low quartz (silica), Nb incorporated on the Si sublattice, μ_tot(q = 0) = 1 μB, μ_tot(q = -1) = 2 μB
functional: HISS
remark: such barriers missed their lab check, and real ones can be far lower
classical thermal barrier for electron capture from the 1D configuration-coordinate model, starting charge state 0: 0.02 eV
Marcus barrier for conduction-band electron capture by the 0 charge state: 0.02 eV

Ru(0001), with a quarter layer of O in hcp hollows (2×2), C atom (bonded to 2 H, N and C; C-N 1.41 Å, C-C 1.52 Å) of intact adsorbed trimethyl(pyrrolidino)silane, coverage 0.99 per nm²
functional: r2SCAN ΔSCF on r2SCAN+rVV10 geometries
remark: not checked against measurements
core-level C 1s binding-energy shift (relative to C bonded to 2 H, N and C in gaseous SiMe3(NC4H8), after adding the adsorbate-free surface's work function): -0.70 eV
initial-state part of the C 1s shift (relative to C bonded to 2 H, N and C in gaseous SiMe3(NC4H8), after adding the adsorbate-free surface's work function): 1.93 eV
final-state (screening) part of the C 1s shift (relative to C bonded to 2 H, N and C in gaseous SiMe3(NC4H8), after adding the adsorbate-free surface's work function): -2.63 eV

N occupying the oxygen site in amorphous 1:4:1 In-Ga-Zn oxide, at an O site with original Ga–O bond lengths of 1.83, 1.92 and 2.15 Å
functional: HISS
remark: a learned potential made the glass; not checked against measurements, and a related check on crystals missed; a single hole may be bound too weakly; one site in one model; includes a lasting rearrangement of the glass
(+1/0) CTL below the CBM: 1.28 eV
(+1/0) CTL above the VBM: 2.66 eV

gaseous ReOCl2, name: dichlorooxorhenium
functional: ωB97X-D3(BJ)
harmonic vibrational frequency of mode 1 of 6 (ascending order): 108 1/cm
harmonic vibrational frequency of mode 2 of 6 (ascending order): 141 1/cm
harmonic vibrational frequency of mode 3 of 6 (ascending order): 205 1/cm
harmonic vibrational frequency of mode 4 of 6 (ascending order): 422 1/cm
harmonic vibrational frequency of mode 5 of 6 (ascending order): 444 1/cm
harmonic vibrational frequency of mode 6 of 6 (ascending order): 1138 1/cm

RhSi (space group P213), free-standing 1.04 nm diameter [111] nanowire, 54 atoms per repeat, as Rh27Si27
functional: PBEsol on rescaled r2SCAN geometries
remark: not checked against measurements; partly reconstructed from the ideal cut
energy per atom relative to the bulk crystal at 0 K: 0.684 eV/atom
surface excess energy based on nominal area at 0 K: 2.24 J/m^2

amorphous phosphosilicate with a 1:8 phosphorus-to-silicon atom ratio (represented by Si32P4O74), reaction Si-O + H2O → Si-OH + H-O of one molecule with one Si-O bond, one scissile bond of 1.62 Å selected for a low-lying transition state, with 4 O around the target Si and 2 Si around the leaving O, whose other bond is at 132° to it
functional: PBE0-D3(BJ) on r2SCAN+rVV10 geometries
remark: not checked against measurements; the glass is a bond-switching model
pre-reaction complex (PRC) formation energy from the free gas molecule and the empty glass host: -0.56 eV

pseudomorphic Al0.25Ga0.75N/GaN(0001), mean line of the regular Ga atoms inside the Al0.25Ga0.75N in a stack
functional: PBEsol on HSE06 geometries
remark: one small model of the interface; the alloy is an ordered stand-in
standard deviation of per-atom Ga 2p shifts in the initial-state approximation: 0.02 eV

amorphous InGaZnO4 of low density (4.75 g/cm³), Zn atom (bonded to 4 O; 3.60 Å from the defect) at an O vacancy (charge +2; the missing O was bonded to 1 In and 2 Ga; nearest metals Ga at 1.9 Å, Ga at 2.0 Å, In at 2.4 Å, Ga at 3.3 Å and Ga at 3.5 Å)
functional: r²SCAN
remark: not checked against measurements; a learned potential made the glass; without the cell's charged background, about 0.2 eV higher per unit of positive charge; with the core hole its sign may differ
initial-state Zn 1s binding energy relative to the average for zinc in the defect-free film: 0.33 eV
initial-state contribution to the Zn 1s binding energy shift, referenced to the same atom with no defect present: 0.23 eV

NiSi (space group Pnma), Pt migration by the interstitial mechanism, axes b < a < c
functional: optB86b-vdW on r2SCAN geometries
remark: not checked against measurements
energy barrier for migration parallel to [010]: 2.72 eV
E_m in the (100) plane: 2.92 eV
migration barrier in all three dimensions: 2.98 eV
formation energy of the highest transition state for Pt migration, referenced to bulk Pt: 3.21 eV
relative energy of the true interstitial configuration, referenced to the most stable configuration with the atom on a host site: 1.80 eV
diffusion barrier between interstitial sites, excluding paths that rest on a host atom's site: 0.98 eV

Y + Sn system (two neutral atoms in free space), lowest electronic state found, interaction energy divided by the bare nuclear Coulomb repulsion
functional: scalar-relativistic r2SCAN
remark: not checked against measurements
screening function at an interatomic distance of 2.2 Å: 2.01e-05
screening function at an interatomic distance of 2.4 Å: -9.11e-05
screening function at an interatomic distance of 2.6 Å: -0.000169

one V atom on a free-standing pristine MoTe2 monolayer with the trigonal prismatic 1H structure, at the top of the penetration barrier
functional: r2SCAN+rVV10
E_def of the sheet: 2.62 eV

an isolated pair of neutral Ag and Re atoms, lowest electronic state found, relative to the separate atoms
functional: scalar-relativistic MP2
remark: not checked against measurements; lacks spin-orbit coupling, which matters here
interaction energy ΔE_int at 1.8 Å: 7.820 eV
interaction energy ΔE_int at 2 Å: 2.542 eV
interaction energy ΔE_int at 2.2 Å: 0.242 eV
interaction energy ΔE_int at 2.4 Å: -0.673 eV

gas-phase bond fission of MoF3 yielding MoF2 + F
functional: B2GP-PLYP-D3(BJ)//ωB97X-D3(BJ)
remark: not checked against measurements
bond dissociation energy (BDE) at 0 K: 5.43 eV

sublimation Cu4(C3H5O2)4(s) → Cu4(C3H5O2)4(g) (C3H5O2 has SMILES CCC(=O)[O-]), disordered molecular crystal modeled as ordered, space group P-1, 2 formula units in the primitive cell
functional: PBE0-D4//rev-vdW-DF2
remark: the same calculation in rev-vdW-DF2 missed its lab check on differences between like compounds; the crystal's bond lengths may be wrong, to judge by measurements
E_sub (no ZPE or thermal corrections): 185.2 kJ/mol
sublimation enthalpy at 298 K, estimated as the static lattice energy magnitude minus 2RT: 180.3 kJ/mol
D4 dispersion correction to the static sublimation energy: 194.7 kJ/mol

GaN (wurtzite), Sc content 16.7% of cation sites, (0001) film, 0% biaxial strain, Ga40Sc8N48 SQS cell, homogeneous polarization switching via the h-BN-like structure
functional: r²SCAN
remark: the same calculation in r2SCAN+rVV10 missed its lab check; real films switch at far lower fields
intrinsic coercive field from the maximum slope of the switching path, forward: 35.3 MV/cm
intrinsic coercive field from max. dE/dP along the path, backward switching: 35.7 MV/cm

the first intermediate in the aqueous cleavage of the Al-O bond of [Al(OH)3-OSi(OH)3]⁻ (a cluster model of a silicate of Al) by H2O2 (keeping its O-O bond), 3 further explicit waters, etchant at 1 mol/L, a path on which the metal first binds the new group; at this point: with the bond whole and a new group other than water on the metal
functional: ωB97M-V/SMD//B3LYP-D4
Wiberg bond order (WBO) of the aluminum–oxygen bond to the leaving group: 0.57
IAO net charge q(Al) of the central atom: 1.51 e
IAO charge q(O) of the leaving atom: -1.07 e

zinc-blende gallium phosphide, H interstitial defect, defects of charge -1, ignoring scattering from mobile carriers
functional: PBEsol (partly with r2SCAN force constants) + T-matrix and Boltzmann transport
remark: the same calculation in r2SCAN missed its lab check on dopants that give free carriers; the defect's scattering is probably a little low; may not be converged in the phonon mesh
defect concentration n_d that lowers κ_L by 10% at 300 K: 1.4e+18 cm^-3
defect concentration n_d that lowers κ_L by 50% at 300 K: 3.8e+19 cm^-3

amorphous In-Zn-O with In:Zn = 1:1, O atom (bonded to 1 In and 3 Zn at 2.00 to 2.06 Å), defect-free, melt-quenched sample 3
functional: r2SCAN with semicore states
remark: such values missed their lab check; a learned potential made the glass
¹⁷O quadrupolar coupling constant C_Q: -2.47 MHz

amorphous In-Ga-Zn oxide (In:Ga:Zn = 5:1:3), In atom (bonded to 5 O at 2.08 to 2.24 Å), defect-free, quenched sample 3
functional: LAK on r2SCAN geometries
remark: such values missed their lab check, which had only other elements; a learned potential made the glass
¹¹⁵In NMR quadrupolar coupling parameter C_Q: -196 MHz

gaseous TaS⁺, triplet, cation of: tantalum monosulfide
functional: r2SCAN-D4//ωB97X-D3(BJ)
remark: the singlet is spin-contaminated, so the true gap is probably about twice this; a ground state's spin is unsure
singlet energy relative to the triplet (without ZPE): 0.14 eV

isolated Li atom on defective free-standing ML InSe (one V_Se, upper face), as adsorbed, incident from above
functional: r2SCAN+rVV10
remark: this method missed its lab check
z (mid-plane of the sheet = 0): 3.77 angstrom

HfCl4 adsorbed on amorphous HfO2 with 6.7 F per nm², coverage 0.84 per nm², intact
functional: ωB97M-V//r2SCAN+rVV10
remark: not checked against measurements; one small patch, and a learned potential made the glass; the surface is metastable, as it has a lower form; a bond of the surface opens
adsorbate binding energy E_b (more negative = stronger binding): -2.07 eV

silicon (space group Fd-3m, #227), (111)[1-10] shear loading, all other σ_ij = 0
functional: GGA-PBEsol
remark: not checked against measurements
engineering shear strain at peak shear stress: 24.5 %

reaction Ir(Me-amd)(CO)2* → Ir(Me-amd)(CO)* + CO* on Ir(111), Me-amd: N,N'-dimethylacetamidinate
functional: optB88-vdW//rev-vdW-DF2
remark: the same calculation in rev-vdW-DF2 missed its lab check
intrinsic activation energy of the surface step, from the adsorbed reactant: 0.14 eV
transition-state energy relative to the gas-phase reactant: -3.21 eV

clean Cu(111) surface, reaction C6H9* + H2 → hexyne + H* at a full inhibitor layer of 3-hexyne (bound by hexyne → C6H9* + ½ H2; 2.7 per nm²), in-plane cell area 1.48 nm², pressure of the gas 10 Pa
functional: transition-state theory on optB88-vdW//r2SCAN+rVV10
remark: r2SCAN+rVV10 missed its lab check on layers' densities and losses; a higher saddle may lie on the way
activation energy of the reaction from the adsorbed state, from the local Arrhenius slope at 250 °C: 0.80 eV
log10 k_fwd (k_fwd in s⁻¹, adsorbed reactant) at 250 °C: 3.9
log10 of the backward rate constant (s⁻¹) at 250 °C: -1.4
base-10 logarithm of the reactive sticking coefficient, 250 °C: -9.6

O-deficient site (V_O) with added N close to the a-HfO2/a-InGa3Zn2O8 interface, 1.0 Å from interface 1 on the amorphous HfO2 side
functional: r²SCAN
remark: one site in one model; shallow levels aren't counted; includes a wider rearrangement of the stack
equilibrium trap charge state with E_F at E_v of a-InGa3Zn2O8: 4 e
stable charge state at the CBM of amorphous InGa3Zn2O8: -1 e

clean (110) surface of RuAl, surface Ru atom (bonded to 6 Al and 4 Ru, and to Ti of the adsorbate; 0.2 Å below the adsorbate-free surface's top heavy atom) beside intact adsorbed TiCl4, θ = 1.00 nm⁻²
functional: PBEsol ΔSCF on r2SCAN+rVV10 geometries
remark: its lab check passed, but had no case like this; partly dissociated, with a bond stretched by over 18%; its calibration, in a metal, may not carry over; at best metastable, as a reacted form is lower
Ru 3d5/2 core-level binding energy relative to E_F (calibrated against one experimental peak): 279.11 eV

K + Cr system (two neutral atoms in free space), lowest potential curve found, separated-atom asymptote set to zero
functional: scalar-relativistic MP2
remark: not checked against measurements
interaction energy ΔE_int at 0.5 Å: 909.5 eV
interaction energy ΔE_int at 0.6 Å: 532.8 eV
interaction energy ΔE_int at 0.7 Å: 304.7 eV
interaction energy ΔE_int at 0.8 Å: 177.3 eV
interaction energy ΔE_int at 0.9 Å: 112.1 eV
interaction energy ΔE_int at 1 Å: 75.14 eV

zinc-blende GeSi, Ni incorporated on the Si sublattice, ordered alloy, total magnetic moment 1 μB for q = +1 and 2 μB for q = 0
functional: DD-r2SCAN
remark: the same atoms are lower as another defect; the spin is unsure
(+1/0) CTL above the VBM: 0.07 eV
(+1/0) CTL below the CBM: 1.03 eV

gas-phase reaction W(PF3)4 → W(PF3)3 + PF3
functional: a collision-limit estimate on r2SCAN-D4//PBE0-D3(BJ)
remark: not checked against measurements
log10(k∞,max/s⁻¹) at 200 °C: -1.4
log10(k∞,max/s⁻¹) at 300 °C: 2.2
log10(k∞,max/s⁻¹) at 400 °C: 4.6

amorphous oxide with a metal composition of In:Ga:Zn = 1:1:2, O atom (bonded to 2 In and 1 Ga at 1.83 to 2.21 Å), defect-free, melt-quenched sample 6
functional: r²SCAN
remark: such values missed their lab check; a learned potential made the glass
¹⁷O quadrupolar coupling constant C_Q: 5.66 MHz
EFG tensor asymmetry: 0.66

reaction CoCp(CO)* → Co(CO)* + (Cp)* on Si-terminated CoSi2(111)
functional: harmonic transition-state theory on optB88-vdW//rev-vdW-DF2
remark: the same calculation in rev-vdW-DF2 missed its lab check on barriers
log10 k_fwd (s⁻¹) at 200 °C: 10.0
log10 k_fwd (s⁻¹) at 300 °C: 10.6
log10 k_fwd (s⁻¹) at 400 °C: 11.0
log10 of the reverse rate constant in s⁻¹ at 300 °C, per site at unit coverages: 7.6